Crystal, Symmetry, System, Functional, Remark, Result
monoclinic HfO2, P21/c, "C on O's site next to Si on Hf's site, charge -1, spin 1/2, on the O site with 4 Hf at a mean 2.20 Å, about C1 symmetry, nucleus: Si with 3 O at 1.66 to 1.74 Å and 1 C at 1.85 Å, part of the defect, 1.85 Å from the atom with the most spin", DD-PBE0 on HSE06 geometries, this charge is never the stable one; the isotropic part lacks core polarization, isotropic hyperfine interaction with the ²⁹Si nucleus 46.4 MHz; silicon-29 dipolar hyperfine coupling constant (A∥ − A_iso)/2 -1.44 MHz
amorphous InZnO_x (In/Zn = 1/2), -, "84 O atoms, no defects, quench #7", LAK on r2SCAN geometries, such values missed their lab check; a learned potential made the glass, mean absolute ¹⁷O NQCC (C_Q) over all O nuclei 2.34 MHz; mean absolute value of C_Q (e²qQ/h) for ¹⁷O at the 7 sites bound to 3 metal centres 3.82 MHz; mean absolute value of C_Q (e²qQ/h) for ¹⁷O at the 70 sites bound to 4 metal centres 2.22 MHz; mean absolute value of C_Q (e²qQ/h) for ¹⁷O at the 7 sites bound to 5 metal centres 2.01 MHz
"amorphous mixed oxide of indium, gallium and zinc in the atomic proportions 2:3:1", -, "O atom (bonded to 1 In and 2 Ga; 2.80 Å from the defect) at an O vacancy holding one H (charge +1; as H on metal; the missing O was bonded to 1 In and 2 Ga; nearest metals Ga at 1.8 Å, In at 2.2 Å, Ga at 2.5 Å, Ga at 3.4 Å and Ga at 3.8 Å)", r2SCAN, such values missed their lab check; a learned potential made the glass, ¹⁷O quadrupole coupling C_Q (eQV_zz/h) 4.41 MHz; asymmetry parameter of the nuclear quadrupole interaction 0.79
"hydroxylated α-Al2O3(0001), with 15.3 bridging OH per nm²", -, "band of the antisymmetric Mo-O stretch of O bonded to two Al and Mo (mixed with the skeletal bend at Al bonded to six O; one mode per cell) at the reacting site before the step O-H* + (O)2MoF4* → (O)3MoF3* + HF (earlier: MoF6 binds at O-H and loses F as HF, then the grafted group loses F as HF to another O-H), 1.4 nm² cell", rev-vdW-DF2, "not checked against measurements; less sure, as it couples to atoms that were held", surface-normal component of the infrared intensity per cell 23 km/mol
amorphous In-Ga-Zn oxide (In:Ga:Zn = 4:1:1), -, "In atom (bonded to 6 O at 2.08 to 2.23 Å), defect-free, quenched sample 5", r2SCAN with semicore states, "such values missed their lab check, which had only other elements; a learned potential made the glass", QCC C_Q for In-115 183 MHz
LiF, "Fm-3m, No. 225", fully relaxed (111)[11-2] shear deformation, r2SCAN, on a k-mesh that may miss the band edges, calculated energy gap E_g at a shearing strain of 0% 10.31 eV; calculated energy gap E_g at a shearing strain of 1.4% 10.29 eV; calculated energy gap E_g at a shearing strain of 3.5% 10.24 eV; calculated energy gap E_g at a shearing strain of 7% 10.12 eV; calculated energy gap E_g at a shearing strain of 10.5% 9.96 eV; calculated energy gap E_g at a shearing strain of 14% 9.79 eV
atomic H adsorbed on Al-terminated RuAl(100) precovered with 2.5 (EtCp) per nm², -, in-plane cell area 1.61 nm², optB88-vdW//rev-vdW-DF2, "the same calculation in rev-vdW-DF2 missed its lab check on clean surfaces; the layer rearranges into a higher form than its reference, and a lower one may exist; the search may have missed a lower arrangement of the layer; the clean surface was searched harder than the layer; the clean surface's cell may differ in width", adsorption energy difference from the bare surface (positive if weaker) 0.37 eV
Ge-site vacancy close to the SiO₂/Si₀.₂₅Ge₀.₇₅(001) interface with relaxed Si₀.₂₅Ge₀.₇₅, -, "interface 2, 4.7 Å into the Si₀.₂₅Ge₀.₇₅, site coordinated by 3 Ge and 1 Si, Fermi level at the valence-band maximum of Si₀.₂₅Ge₀.₇₅, relative to Ge", r2SCAN, one site in one model; includes a wider rearrangement of the stack; not converged with the cell's size; not checked against measurements, E_form(q = -1) 3.08 eV; E_form(q = -3) 4.11 eV; E_form(q = -4) 5.02 eV
hexagonal GaN (P63mc) with Y substituting for 6.25% of the Ga atoms (2.7×10²¹ cm⁻³), -, "regularly spaced neutral dopants, constrained to the pristine r2SCAN cell, no SO coupling", r2SCAN, not checked against measurements, E_V(doped) − E_V(undoped) with the host cores aligned -0.085 eV; valence-band-edge spectral weight after doping 93 %; Y contribution to the valence band maximum 1.7 %; dopant-induced CB edge shift (host-core reference) 0.065 eV; unfolded spectral weight of the conduction band minimum 93 %; fraction of the conduction band edge state on yttrium 2.5 %
W(110) bearing 0.5 ML O at threefold hollow sites in a (2×1) arrangement, -, "band of the symmetric C-H stretch of CH3 bonded to Si (3 modes per cell) at the reacting site after the step SiMe3(NMe2) → SiMe3* + NMe2*, in-plane cell area of 1.1 nm²", rev-vdW-DF2, not checked against measurements; the product may have lower forms, surface-normal component of the infrared intensity per cell 7.5 km/mol
gas-phase oxidative addition Ir(hfac)(CO)₂ + SiH₂Cl₂ → IrH(SiHCl₂)(hfac)(CO)₂, -, hfac: hexafluoroacetylacetonate, transition-state theory with Eckart tunneling on PW6B95-D3(BJ)//ωB97X-D3(BJ), the same calculation in ωB97M-V missed its lab check on rates; may be far slower at low pressure, "log10 k at 100 °C (high-pressure limit, k in cm³ molecule⁻¹ s⁻¹) -23.0; log10 k at 200 °C (high-pressure limit, k in cm³ molecule⁻¹ s⁻¹) -21.4; log10 k at 300 °C (high-pressure limit, k in cm³ molecule⁻¹ s⁻¹) -20.4; log10 k at 400 °C (high-pressure limit, k in cm³ molecule⁻¹ s⁻¹) -19.6"
a shorted capacitor of tetragonal (P4mm) PbTiO3 (001) on SrO-ended SrRuO3(001) and under Au(001), -, "17 cation planes thick, ending in TiO2, cubic perovskite SrRuO3 and fcc Au strained to fit the film, abrupt single-domain model, polarized away from the top interface, reached by spontaneous reversal from the opposite polarity", RPBE on r2SCAN+rVV10 geometries, "the same calculation in HSE06 missed its lab check; the top electrode is strained by up to 5.7%; sensitive to the k-mesh; carriers spilled into the film in r2SCAN+rVV10, so barriers and fields reflect a pinned band edge, not the interface", E_C − E_F at the interface that the polarisation points away from 0.82 eV; n-type SBH (polarization into the interface) -0.29 eV; Φ_p (P pointing away from the interface) 0.88 eV; E_F − E_V at the interface that the polarisation points towards 1.99 eV
amorphous GaZnO_x (Ga/Zn = 1/1), -, "Zn atom (bonded to 3 O at 1.88 to 1.93 Å), no defects, quench #3", r2SCAN with semicore states, such values missed their lab check; a learned potential made the glass, electric quadrupole interaction constant C_Q(⁶⁷Zn) 54.8 MHz
decomposition of surface-bound CH₃CH₂OH to surface-bound CH₃CHOH and H on Rh(111) with 9.9 coadsorbed F atoms per nm², -, in-plane cell area 1.01 nm², RPBE//rev-vdW-DF2, "includes a transfer of charge that depends on the cell, and is probably overstated", transition-state energy relative to the separately adsorbed products 1.94 eV
α-cristobalite SiO₂(101) with a single-silanol density of 4.9 nm⁻², -, "reaction O-B(OiPr)2* + H2O → O-B(OH)(OiPr)* + iPrOH (co-reactant's ligand exchange; following O-H* + B(OiPr)3 → O-B(OiPr)2* + iPrOH; the grafted B is bonded to one O of the surface), in-plane supercell area of 1.63 nm²", HSE06-D3(BJ)//r2SCAN+rVV10, r2SCAN+rVV10 missed its lab check on barriers, ΔE‡ relative to the adsorbed reactants 0.79 eV; transition-state energy relative to the separated reactants 0.17 eV; backward activation energy from the adsorbed product complex 0.55 eV; overall energy barrier including desorption (largest rise from any state to a subsequent one) 1.10 eV
Si on Al's site near the interface of Al2O3 on Si(001), -, "7.1 Å into amorphous Al₂O₃ from interface 2, the lower (001) face of Si against Al₂O₃, site bonded to 5 O", HSE06, one site in one model, "net magnetic moment (spin only) in charge state +1 0.00 Bohr magnetons; d_min of the Si atom (bond to O, q = +1) 1.567 Å; IAO atomic charge of Si for the defect in charge state +1 1.77 e"
GaAs, "F-43m, No. 216", "copper on the gallium sublattice at the Ga core of a vacancy-type Frank partial, b = 1/3⟨111⟩, ξ = ⟨110⟩, SF plane (111), best core geometry from the search, supercell length 16.0 Å per defect along the line", r2SCAN, this method missed its lab check in Si, binding energy to the dislocation (positive = attractive) at a Fermi level 0.09 eV above the VBM 1.34 eV; binding energy to the dislocation (positive = attractive) at a Fermi level 0.85 eV above the VBM 0.64 eV
Al₂O₃/In₀.₅Ga₀.₅As(001) with the substrate ending in a cation plane, -, O atom (bonded to 4 Al at 1.77 to 2.15 Å; 4.8 Å from the defect's centre; 5.0 Å into the amorphous Al2O3 from the interface) at an O vacancy (charge +2; 0.8 Å into the amorphous Al2O3 from the interface) in a stack, PBEsol ΔSCF on HSE06 geometries, atoms' shifts narrowly missed their lab check; one small model of the interface; the alloy is an ordered stand-in; atoms move off their sites, "ΔE_B(O 1s) relative to the same atom in the defect-free system 1.21 eV; initial-state contribution to the O 1s core-level shift relative to the same atom without the defect 1.43 eV; ΔE_B^final(O 1s), screening term only, vs. the same atom without the defect -0.22 eV"
gas-phase ligand exchange CrO2Cl2 + Al(N(CH3)2)3 → CrO2(N(CH3)2)Cl + Al(N(CH3)2)2Cl, -, -, ωB97M-V//ωB97X-D3(BJ), not checked against measurements, ΔH_rxn at 298 K -107.3 kJ mol⁻¹; Gibbs free energy of reaction at 100 °C and 1 bar -115.3 kJ mol⁻¹; Gibbs free energy of reaction at 200 °C and 1 bar -117.2 kJ mol⁻¹; Gibbs free energy of reaction at 300 °C and 1 bar -119.1 kJ mol⁻¹; Gibbs free energy of reaction at 400 °C and 1 bar -120.9 kJ mol⁻¹
anatase TiO2, I41/amd, "Ge on Ti's site, net spin 1 μB at charge +1 and 0 μB at charge 0", HSE06, "the host also self-traps holes; from an extrapolated curve; such barriers missed their lab check, and real ones can be far lower", "E_b,p (classical, CC diagram, q = 0 before capture) 0.07 eV; Marcus activation energy for hole capture by the defect in charge state 0 0.08 eV"
4H-SiC, -, "Ti_Si-P_Si complex, 4H polytype, charge 0, spin 1/2, on the quasi-cubic site of Si and the quasi-cubic site of Si, about C1 symmetry, nucleus: Ti with 4 C at 2.02 to 2.11 Å, part of the defect and with the most spin", PBEsol on HSE06 geometries, "transition-metal guests' couplings missed their lab check; the orbital term is left out, and may be large", A_dip(⁴⁷Ti) (A∥ = A_iso + 2A_dip) 7.01 MHz
"amorphous mixed oxide of indium, gallium and zinc in the atomic proportions 5:1:6", -, "O atom (bonded to 3 In and 1 Zn; to 4 In and 1 Zn without the defect; 2.77 Å from the defect) at an O vacancy holding one H (charge -1; as H on metal; the missing O was bonded to 4 In; nearest metals In at 1.5 Å, In at 2.1 Å, In at 2.2 Å, In at 2.5 Å and Zn at 3.7 Å)", r2SCAN, "not checked against measurements; a learned potential made the glass; it may ionize in a larger cell; metals trap two of the electrons, and in HSE06 such forms are almost never as stable as charge +1; without the cell's charged background, about 0.2 eV higher per unit of positive charge; with the core hole its sign may differ", "initial-state O 1s binding energy relative to the average for oxygen in the defect-free film -0.24 eV; initial-state contribution to the O 1s binding energy shift, referenced to the same atom with no defect present -0.28 eV"
Y₂Si₂O₇ (amorphous), -, "one N2 molecule, at one cell's bottleneck, in a ring of 3 Y, 2 Si and 5 O atoms, centred 1.74 Å from the nearest atom of the undisturbed glass, closest contact N to O 2.27 Å", r2SCAN+rVV10, a learned potential made the glass; bonds of the glass change; a lower path may be missing, distance covered in the barrier-crossing hop 4.6 Å; largest net host-atom displacement for the hop across the barrier 0.7 Å; single-jump E_a from the less stable side (coarser settings) 1.85 eV; activation energy for that single hop out of the deeper well (coarser computational settings) 2.04 eV
aqueous-phase scission of the silicon–nitrogen bond in SiF₃-NHBH₂ (a molecular model for SiBN) by the OH⁻ ion, -, "explicit solvation by 3 further H2O, 1 mol dm⁻³ etchant, associative mechanism as an alternative to the lowest route found", ωB97M-V/C-PCM//B3LYP-D4, this method missed its lab check; ωB97M-V's Si-N barriers are far below those from measured etch rates, largest free energy barrier at 25 °C measured from the reactants or any preceding minimum 98.4 kJ mol⁻¹
bare Cu(100), -, "ordered monolayer of the carboxylic acid C7HF5O2 (R-COOH → RCOO* + ½ H2, R = pentafluorophenyl), 3.16 molecules per nm², 2 per cell", rev-vdW-DF2, -, mean number of adsorbate–substrate bonds 3 per molecule; mean bond length between adsorbate O and surface Cu 2.07 Å
galena (PbS), "Fm-3m, No. 225", Niᵢ center, HSE06, -, "nearest-neighbour Ni–S distance, charge state +2 2.33 Å; nearest-neighbour Ni–S distance, charge state +1 2.24 Å; nearest-neighbour Ni–S distance, charge state 0 2.14 Å"
free-standing wurtzite (P6_3mc) ZnO(0001) slab with 6 cation layers, -, "2×2 slab model with a 36 Å² cross section, F⁻/H⁺ added to the positive/negative side, 3 per side", r2SCAN+rVV10, not checked against measurements, mean cation–F bond length for 3-coordinate F on the positively polarized surface 2.12 Å; mean Bader charge of 3-coordinate fluorine at the positively polarised face -0.76 e; mean cation–O bond length for 4-coordinate O on the positively polarized surface 2.00 Å; mean Bader charge of 4-coordinate oxygen at the positively polarised face -1.20 e
reactant complex (RC) of the protolysis NbClF₄(g) + HCl(g) → NbCl₂F₃(g) + HF(g), -, spin multiplicity 1, ωB97X-D3(BJ), -, Nb-F internuclear distance for the bond broken in going from reactants to products 1.87 Å; MBO of the Nb–F bond that breaks in the reaction 0.92; H-Cl internuclear distance for the bond broken in going from reactants to products 1.29 Å; MBO of the H–Cl bond that breaks in the reaction 0.95; separation of the niobium and chlorine atoms between which the reaction forms a bond 2.89 Å; Mayer bond order (MBO) of the Nb–Cl bond created during the reaction 0.30
c-Si, -, "Pt_Si-In_Si complex, charge 0, spin 1/2, about Cs symmetry, nucleus: Si with 4 Si at 2.34 to 2.36 Å, 6.13 Å from the atom with the most spin, mean of 2 alike", r2SCAN on HSE06 geometries, the isotropic part lacks core polarization, isotropic hyperfine interaction with the ²⁹Si nucleus -25.0 MHz; silicon-29 dipolar hyperfine coupling constant (A∥ − A_iso)/2 -4.76 MHz
GaSb (F-43m) with Be replacing 3.12% of the Ga atoms (5.5×10²⁰ cm⁻³), -, "periodically repeated neutral impurities, r2SCAN+rVV10 lattice of the pure host", r2SCAN, not checked against measurements, calculated change in E_g due only to the lattice strain from the dopants 0.065 eV
outward migration of oxygen at Ru(10-11), -, "O coverage 4.5 atoms/nm² (3 per cell), most weakly bound atom moving from its most stable subsurface site (depth ≤ 2.15 Å) to its most stable surface site, the rest staying adsorbed", rev-vdW-DF2, not checked against measurements, overall electronic energy barrier (w/o ZPVE) 0.36 eV; ZPE correction to the activation energy -0.03 eV; frequency factor at 300 °C 8.7e+12 s⁻¹
BiSbTe₃, "P2/m, No. 10", "Taᵢ center, ordered alloy", HSE06, this charge state isn't settled, "nearest-neighbour Ta–Te distance, charge state +5 2.63 Å; nearest-neighbour Ta–Te distance, charge state +3 2.73 Å; nearest-neighbour Ta–Te distance, charge state +2 2.79 Å; nearest-neighbour Ta–Sb distance, charge state +1 2.76 Å; nearest-neighbour Ta–Te distance, charge state -1 2.50 Å"